Simulation summary

crystal, space group, system, theory, remark, result
ordered PbZr0.5Ti0.5O3, "R3m, no. 160", Co-for-Zr substitution, r²SCAN with HSE06 band edges, less sure for a partly filled d or f shell; the host's gap is unsure; this method missed its lab check, (+/0) defect level above the top of the valence band 0.54 eV; (+/0) defect level below the bottom of the conduction band 3.34 eV; (0/−) defect level above the top of the valence band 0.95 eV; (0/−) defect level below the bottom of the conduction band 2.93 eV; (−/2−) defect level above the top of the valence band 1.74 eV; (−/2−) defect level below the bottom of the conduction band 2.14 eV
individual Mo adatom at the Os(0001) B-step with triangular microfacets, -, -, r²SCAN+rVV10, -, step-foot site energy referenced to the terrace -0.687 eV
GaP (F-43m) with 6.25% of the Ga atoms replaced by Mg (1.5×10²¹ cm⁻³), -, "without spin-orbit coupling, periodic arrangement of neutral dopant atoms, undoped bulk r2SCAN cell dimensions", r2SCAN, not checked against measurements, "relative band velocity at E_F (doped/undoped, with the dopant-array band-folding correction) 0.91; retained spectral weight (unfolded band, Fermi surface) 84 %; relative Mg weight in the band's Fermi-surface states 1.2 %; site-projected band weight at the Fermi surface (replaced atom, before doping) 1.8 %"
CH3N* → CH2N* + H* on the Ni/Si-terminated NiSi(010) surface (lattice parameters b < a < c), -, -, optB88-vdW//rev-vdW-DF2, "the same calculation in rev-vdW-DF2 missed its lab check; the barrier may be too low, as DFT didn't follow the whole path", activation energy (E_a) relative to the adsorbed reactant state 1.31 eV
amorphous In2O3, -, "O atom (bonded to 4 In; 3.28 Å from the defect) at an O vacancy (charge +2; the missing O was bonded to 4 In; nearest metals In at 2.3 Å, In at 2.5 Å, In at 2.5 Å, In at 2.7 Å and In at 3.7 Å)", LAK on r²SCAN geometries, "such values missed their lab check; a learned potential made the glass; the sign means little, as η is near 1", nuclear quadrupole coupling constant C_Q of ¹⁷O -2.98 MHz
zincblende boron nitride, -, "Cl-for-N substitution, neutral, defect concentration 1 × 10²⁰ cm⁻³", PBEsol (partly with r²SCAN force constants) + T-matrix and Boltzmann transport, "the same calculation in r2SCAN missed its lab check; from a small supercell, whose images affect the defect strongly", κ_lat at 300 K with the defects modeled as pure mass disorder 515 W/mK; lattice thermal conductivity κ_L at 300 K including only the force-constant perturbation of the defect 426 W/mK
RuSi, Pm-3m, "Au migration by the vacancy mechanism, on Ru's site, paired with a vacancy of Ru", PBEsol on r²SCAN geometries, not checked against measurements; an upper bound; activation energies built on it missed their lab check, E_m (3D) 3.91 eV; energy of the highest solute–vacancy exchange transition state above the lowest-energy solute–vacancy pair 2.13 eV
zinc-blende CdTe, F-43m, "vacancy of Te next to a vacancy of Te, in its lowest form at each charge", DD-r²SCAN, not checked against measurements, "relaxation volume ΔV_rel of the +2 charge state, Fermi energy at the valence band edge 22.9 Å^3; V_rel (q = +2, E_F = CBM) 49.8 Å^3; (dE_f/dε_∥)_min over orientations, (001) biaxial strain, tension positive, q = +2, E_F = E_VBM -47 meV/%; largest (most positive) strain derivative of the formation energy among defect orientations, (001) biaxial tension, charge state +2, Fermi level at the valence band maximum -36 meV/%; strain derivative of the defect formation energy for uniaxial stress along [110] (tensile strain positive), charge state +2, E_F at the VBM, minimum over defect orientations -34 meV/%; max ∂E_form/∂ε for [110] uniaxial stress, tension positive, maximum taken over orientations, charge state q = +2, ε_F = VBM -11 meV/%"
anatase cell of 16 TiO2 units with 1 Mg and 1 W occupying Ti positions, -, "lowest-energy config. found, stress = 0, s.g. Pmm2", DD-PBE0 on r²SCAN+rVV10 geometries, not checked against measurements, computed E_g 3.61 eV
a single Co adatom on Ru(0001) with Cr in a quarter of its top layer, -, -, PBEsol, the same calculation in r2SCAN+rVV10 missed its lab check on metal adatoms; the added element's arrangement is assumed, "adatom adsorption energy E_ads (gas-phase atom as zero, negative if bound) -4.978 eV"
α-quartz silica, -, "Al-for-Si substitution adjacent to a Sn-for-Si substitution, charge +1, spin 1, about C1 symmetry, nucleus: O with 2 Si at 1.59 to 1.64 Å, 4.72 Å from the atom with the most spin", HSE06, "HSE06, which gave the structure, may spread the hole too far", smallest-magnitude principal value of the ¹⁷O hyperfine tensor 1.04 MHz; ¹⁷O HFC principal value A_ii (second largest in magnitude) 1.16 MHz; ¹⁷O principal hyperfine coupling constant (largest in magnitude) -22.2 MHz; core contribution to the ¹⁷O Fermi contact term 6.34 MHz
isolated Ni adatom on Au(111) under 3% biaxial tensile strain, -, -, r²SCAN+rVV10, functionals disagree on its spin, energy change for site exchange with a surface atom -0.411 eV
wurtzite GaN, P63mc, "Sc on Ga's site next to interstitial N, charge +1, spin 1, about Cs symmetry", HSE06, -, net spin magnetization summed over all Ga sites 0.13 electrons; net spin magnetization summed over all N sites 1.81 electrons; net spin magnetization summed over all Sc sites 0.06 electrons
Al adatom on the Se side of free-standing monolayer Janus 2H-WSSe, -, -, dielectric-dependent range-separated hybrid r²SCAN, such values missed their lab check, (+/0) defect level above the top of the valence band 1.78 eV; (+/0) defect level below the bottom of the conduction band 0.98 eV; CTL (+1/0) w.r.t. vacuum -4.33 eV
"sphalerite-structure AlN:(Ga,Lu) with 12.5 at.% Ga and 12.5 at.% Lu relative to all cations", -, "σ = 0, single SQS configuration, Al36Ga6Lu6N48", r2SCAN, not checked against measurements, a 4.478 Å
amorphous In-Ga-Zn-O (In:Ga:Zn = 5:1:6), -, "In atom (with a share of the trapped electrons; neighbours O at 2.13, 2.24, 2.32 and 2.38 Å; nearest metal In at 2.84 Å; 3.28 Å from the defect) at interstitial H (charge -1; as a hydroxyl; nearest metals In at 2.7 Å, Zn at 2.7 Å, Ga at 2.8 Å, Zn at 2.8 Å and Zn at 3.3 Å)", r²SCAN ΔSCF, "not checked against measurements; a learned potential made the glass; it may ionize in a larger cell; metals trap two of the electrons, and in HSE06 such forms are almost never as stable as charge +1; without the cell's charged background, about 0.2 eV higher per unit of positive charge", In 3d core-level shift (CLS) from the mean In binding energy in the pristine film -0.48 eV
HfZrO4, Pc, "Al on Zr's site next to a vacancy of O, polar orthorhombic phase, Hf and Zr in alternate (001) planes, charge 0, spin 1/2, on the O site with 2 Hf and 2 Zr at a mean 2.19 Å, about C1 symmetry, nucleus: Hf with 6 O at 2.03 to 2.23 Å, 3.52 Å from the atom with the most spin", HSE06, hardly checked against measurements for such a metal; the isotropic part lacks core polarization, isotropic hyperfine coupling constant of ¹⁷⁷Hf 83.2 MHz; dipolar ¹⁷⁷Hf hyperfine coupling constant T (A∥ = a_iso + 2T) 10.2 MHz
Zn-decorated Σ9 (114)[1-10] symmetric tilt grain boundary in bcc W, -, "substitutional solute on the W site, 2.35 atoms nm⁻²", r2SCAN, -, "shortest zinc-tungsten distance 2.58 Å; net Bader charge of the Zn solute atom -0.39 e; segregation-induced normal expansion of the grain boundary, relative to the undecorated boundary -0.15 Å"
boron interstitial near the heterointerface of an amorphous SiO2 film on amorphous InGaZnO4, -, "distance to interface 2 = 0.6 Å, in a-SiO2, CN(O) = 3 at q = +3, CN(O) = 3 at q = +1", r2SCAN, one site in one model; shallow levels aren't counted; includes a wider rearrangement of the stack; the defect moves or rebonds away from this site, stable charge state across the a-InGaZnO4 band gap 3 e
[Hf(C3H2O4)2(OH)(H2O)2]⁻ in aqueous solution, -, "pentagonal bipyramidal, singlet, ligand bound by 4 carboxyl O; ligand, in any protonation state: malonate", B3LYP-D4/C-PCM with no outer waters, -, maximum harmonic vibrational wavenumber 3870 cm^-1
silicon, -, "substitutional Ag dopant adjacent to a H interstitial, ground-state configuration in each charge state", r2SCAN, -, "minimum principal component of the elastic dipole tensor, charge state -1, Fermi level at the valence band maximum (positive for expansion) 0.3 eV; middle eigenvalue of the elastic dipole tensor, charge state -1, E_F at the valence band maximum (positive for lattice expansion) 5.4 eV; P_max(q = -1, E_F = E_VBM), largest eigenvalue of the elastic dipole tensor (positive = expansion) 10.2 eV"
CaAu2, Imma, -, RPBE, not checked against measurements, ballistic conductance per unit area across the (001) plane 0.481 ×10¹⁵ S/m²; ballistic conductance per unit area across the (100) plane 0.510 ×10¹⁵ S/m²; ballistic conductance per unit area across the (010) plane 0.357 ×10¹⁵ S/m²; ballistic conductance per unit area across the (110) plane 0.499 ×10¹⁵ S/m²; ballistic conductance per unit area across the (101) plane 0.509 ×10¹⁵ S/m²; ballistic conductance per unit area across the (011) plane 0.423 ×10¹⁵ S/m²
AlN, P63mc, "ordered alloy with Sb on 1 of 8 N sites, wurtzite structure, neutral Al8N7Sb cell of symmetry P3m1, in shear on (10-10) along [-12-10], other stresses relaxed", HSE06 on r²SCAN geometries, not checked against measurements; earlier instabilities weren't tested, theoretical shear strength estimated at the r2SCAN peak-stress strain 9.65 GPa
amorphous In-Ga-O with In:Ga = 1:5, -, "Ga atom (bonded to 5 O; 2.80 Å from the defect) at interstitial H (charge -1; as H on metal; nearest metals Ga at 1.5 Å, Ga at 2.7 Å, Ga at 2.8 Å, Ga at 2.9 Å and Ga at 3.1 Å)", r2SCAN, "not checked against measurements; a learned potential made the glass; usually not the lowest form at this charge; without the cell's charged background, about 0.2 eV higher per unit of positive charge; with the core hole its sign may differ", "ΔE_B(Ga 1s, initial state) with respect to the pristine-film Ga average -0.15 eV; initial-state gallium 1s core-electron binding energy minus that of the same atom without the defect -0.24 eV"